[DFT (r2SCAN)] YAlO₃ (P6₃cm), (112̄0) surface: VBM depth below vacuum = 5.75 eV
[r²SCAN+rVV10] Hg₃BeTe₄ (I4̄2m), (001) surface: VBM depth below vacuum = 5.09 eV
[r²SCAN+rVV10] zinc-blende InP (F-43m), (110) surface: VBM depth below vacuum = 5.41 eV [measured: ionisation energy 5.69 eV (zincblende, (110) face, 300 K, photoemission)]
[DFT (r2SCAN)] HfWO₄ (P1̄), (11̄1) surface: VBM depth below vacuum = 4.67 eV